DFT results

Within ωB97M-V//r²SCAN+rVV10, the reaction Ru(tmm)(CO)3 → Ru(tmm)(CO)2* + CO (Ru(tmm)(CO)3 = tricarbonyl(trimethylenemethane)ruthenium) on methylated amorphous SiO<sub>2</sub> with 2.8 Si-CH<sub>3</sub>/nm² and 1.4 OH/nm² (model of SiOCH) (1.45 nm² cell) (remark: r2SCAN+rVV10 missed its lab check on barriers; one patch of a glass that a learned potential made; the slab may have a lower form) is found to have an activation energy from the adsorbed state of 1.75 eV and a TS energy relative to separated reactants of 1.11 eV.
The etch step Cl2(g) → Cl (on 1 Ge) + Cl (on 1 Si) (Cl2 breaking its Cl-Cl bond) on bare Si0.5Ge0.5(100), with buckled dimers (p(2×2)) (1.22 nm² cell) was studied in r²SCAN+rVV10 (remark: not checked against measurements; no saddle was found; one random arrangement of the alloy), where its forward barrier from the starting geometry of the path equals 0.00 eV.
The etch step (*Si)SiCl3 → *SiCl + SiCl2(g) (SiCl2 leaving; once the site has reacted with 2 HCl) on Si(100)-(2×1), with one Cl on each dimer atom (1.18 nm² cell) was studied in r²SCAN+rVV10 (remark: this method missed its lab check on barriers; includes the strain of a crowded layer), where its E<sub>act</sub> equals 1.71 eV and its backward barrier from the adsorbed product state equals 0.70 eV.
Within RPBE//r²SCAN+rVV10, the reaction Si2H6(g) → Si2H5* + H* (dissociative adsorption) at the two atoms of one dimer (bare Si and bare Si) on clean Si(001)-2×1 with one Ga atom just underneath the site (2.36 nm² cell) (remark: r2SCAN+rVV10 missed its lab check on barriers) is found to have an activation barrier relative to the adsorbed state of 0.16 eV, a transition state energy with respect to the isolated reactants of 0.29 eV, a barrier for the reverse reaction of 1.85 eV and an E<sub>a</sub>,overall (largest energy increase from any state to a later one) of 0.29 eV.